Computed values

K2NiF4-type Sr₂RuO₄ by r²SCAN -> density 5.88 g/cm³, energy above competing phases -11 meV/atom, cohesive energy 5.39 eV/atom, states at Fermi level 0.22 per eV per atom; vs observed: density 5.911 g/cm³ (K2NiF4 type)
Hf₃GeO₈ (space group I-42m, #121) by HSE06 -> volume 10.8 Å³/atom
NaCl-type LiBr by r²SCAN -> bulk modulus 28 GPa; vs observed: bulk modulus 23.8 GPa (NaCl structure, 298 K, adiabatic)
Pd₁₅Cu₄Cd (space group P4/mmm, #123), (113) facet by r²SCAN -> surface energy 1.60 J/m2
Sr₂FeAlO₆ (space group P4/mmm, #123) by r2SCAN+U -> volume 11.1 Å³/atom
merwinite (Ca₃MgSi₂O₈), (100) facet by r²SCAN -> ionization energy 6.50 eV
Ca₂Pd₄Ge₃ (space group Cmce, #64), (150) facet by r²SCAN -> surface energy 1.01 J/m2
Mn₉Fe₄Ga₁₁ (space group Cmmm, #65), (100) facet by r²SCAN (remark: perhaps lowered by a distortion) -> surface energy 1.35 J/m2